Calculated properties

Within r²SCAN+D3(BJ), the (101) facet of ordered InAs₀.₅Sb₀.₅ [P4/nmm] (d_slab = 8.5 Å) is found to have a specific surface energy of 0.54 J/m^2.
A neutral magnesium-site vacancy (13-fold site) in Mg₄Au₂Zn [R-3m] (28-atom supercell, referenced to the pure elements) was studied in r²SCAN+D3(BJ), where its E_f equals 1.44 eV.